First-principles data

## tetragonal Lu₂Cu₂In intermetallic in P4/mbm, no. 127, (1 0 0) surface plane, 7.2 Å film
PET-OMat-S (machine-learned potential) results
surface formation energy: 1.19 J m⁻²

## tetragonal ZrTi₃PdAu intermetallic in I4/mmm, no. 139
PBEsol results
calculated band gap: 0.00 eV